crystal & space group & theory & electron effective mass [electron masses] \\
\hline
Cs2Ho2HfTe6 & #12 & r²SCAN+rVV10 & 0.57 \\